DFT results

tetragonal BaLaMn₂O₆ (P4/mmm), ferromagnetic by DFT (PBE) => E_f -2.41 eV/atom